Computed values

Calculations on Mn3Cu3Te2O16 (space group Cm, No. 8) with r2SCAN+U yield a Mn spin moment magnitude (with SOC) of 2.63 μ_B and a total spin magnetic moment with spin-orbit coupling of 8.00 μB per formula unit.
Calculations on La4InAl3 (space group R-3m) with DFT (r2SCAN) yield a shear modulus of 28.8 GPa, a modulus of elasticity in tension of 72.9 GPa, a Poisson ratio (ν) of 0.26, a mass per unit volume of 5.46 g/cc, a bulk modulus of 51.5 GPa and a universal elastic anisotropy (AU) of 2.4.
Calculations on AgCu3Y4 (space group Pmmm, No. 47) with DFT (r2SCAN) yield an elastic stiffness constant C11 of 119 GPa, an elastic stiffness constant C12 of 52.3 GPa, an elastic stiffness constant C13 of 52.1 GPa, an elastic stiffness constant C22 of 122 GPa, an elastic stiffness constant C23 of 49.0 GPa and an elastic stiffness constant C33 of 122 GPa.
Calculations on V2P4S13 (space group P-1, No. 2) with r2SCAN+rVV10 yield an average Bader volume of V of 10.0 Å^3, an average Bader volume of P of 10.1 Å^3 and an average Bader volume of S of 28.8 Å^3.
With r2SCAN shifted to the HSE06 gap, we obtain for RbNaO4 (space group P-1, No. 2) a theoretical excess of the optical onset over the energy gap of 0.01 eV, a photon energy hν at the 10 per micron onset of direct absorption of 2.36 eV, a direct absorption coefficient at 589 nm of 0.00 per μm and a theoretical maximum power conversion efficiency of a 0.5 μm thick solar cell from direct absorption of 16.9 %.
Calculations on La4GeTe3 (space group Cmmm, No. 65) with r2SCAN+rVV10 yield an unscreened Drude plasma energy of 3.18 eV, an energy of the lowest plasmon mode of 1.16 eV, a width of the transparent region above the plasmon frequency of 0.00 eV, a solar-weighted absorptance of an optically thick sample of 64 %, a T_lum (film thickness 10 nm) of 54 % and a width of the photon-energy range with hyperbolic dispersion of 0.00 eV.
Calculations on In4La3Ca (space group P4/mmm, No. 123) with DFT (r2SCAN) yield a compression modulus of 48 GPa.
With r2SCAN+rVV10, we obtain for Sr4SiAs4 (space group P-43n, No. 218) a shear modulus of 31.0 GPa, a modulus of elasticity in tension of 76.8 GPa, a Poisson ratio (ν) of 0.24, a mass per unit volume of 4.39 g/cc, a bulk modulus of 48.9 GPa and a universal elastic anisotropy (AU) of 0.15.